DFT results

When Cs2F4Sr (space group I4/mmm) (+1% biaxial strain in the (001) plane, other dimensions held) is calculated with r2SCAN meta-GGA, the average nearest-neighbour interatomic distance is 2.529 Å, the minimum first-shell distance around Cs is 2.868 Å and the d_max from Cs to its first coordination shell is 2.868 Å.

We ran DFT-LDA on NbAgCo4 (space group F-43m) and found that its density of states N(E) averaged over approximately EF ± 0.2 eV is 1.428 states/eV per atom, its spin polarization near the Fermi level is -51.33 % and its largest local magnetic moment (spin contribution) is 0.679 μB.

When CuAgCoBr4 (space group I-4) (+3% uniaxial strain along [110]) is calculated with CHGNet 0.3.0 (machine-learned potential) (remark: without LO-TO splitting), the highest optical phonon frequency at Γ is 175 cm-1.

When Ag2GaInS4 (space group I-4) is calculated with r2SCAN meta-GGA (remark: without LO-TO splitting), the highest optical phonon frequency at Γ is 342 cm-1.

We ran r2SCAN meta-GGA on As2AuBa2In (space group P-6m2) (on the lattice of Ba2AgAuAs2) and found that its average nearest-neighbour interatomic distance is 2.904 Å and its In-site bond length averaged over the 3 nearest neighbours is 2.655 Å.

We ran HSE06 hybrid DFT on C3N6Y2 (space group C2/m) (-1.5% biaxial strain in the (001) plane) and found that its atomic volume is 12.4 Å3/atom.

When CsNaMg2Bi2 (space group P4mm) is calculated with PET-OMat-S (machine-learned potential), the elastic stiffness constant C44 is 3.88 GPa and the νH is 0.248.

When HfP2Sc (space group P4/mmm) is calculated with BEEF-vdW, the atomic volume is 18.2 Å3/atom.

When IrMnRu2V2 (space group I4/mmm) is calculated with HSE06 hybrid DFT (remark: not the ground state), the density of states N(E) averaged over approximately EF ± 0.4 eV is 0.343 states/eV per atom, the spin polarization near the Fermi level is 74.18 % and the largest local magnetic moment (spin contribution) is 4.286 μB.

We ran PET-OMat-S (machine-learned potential) on AgNaS2Zn (space group P3m1) (remark: doubtful: the cell is unstable against strain in DFT) and found that its B0 is 31 GPa.

We ran r2SCAN meta-GGA on Al3As5In3P (space group P3m1) and found that its lowest zone-center optical phonon frequency (negative if imaginary) is 34.50 cm-1, its mean κ_lat (T = 300 K) is 21.70 W/(m K), its κph(300 K) perpendicular to the c axis is 25.84 W/(m K) and its κl,avg (300 K, no isotope scattering) is 21.74 W/(m K).

We ran r2SCAN+SOC on Al2TaTi (space group P2/m) and found that its ΔHf is -0.15 eV per atom.

We ran MACE-MPA-0 (machine-learned potential) on CuNb5 (space group Cmmm) and found that its lowest zone-center optical phonon frequency (negative if imaginary) is 92.78 cm-1.

We ran DFT-LDA on MgSeTe2Zn2 (space group P3m1) and found that its B0 is 53 GPa.

We ran HSE06 hybrid DFT on hexagonal cadmium(II) sulfide and found that its calculated electronic band gap is 1.98 eV. When it is measured, the band gap is 2.42 eV (wurtzite, at Γ).

We ran HSE06 hybrid DFT on Ag4GaInO8 (space group I-4) (remark: doubtful: the cell and its end members may not have kept one structure) and found that its mixing enthalpy with respect to I41/a Ag2InO4 and I41/a Ag2GaO4 is 9.816 meV atom⁻¹.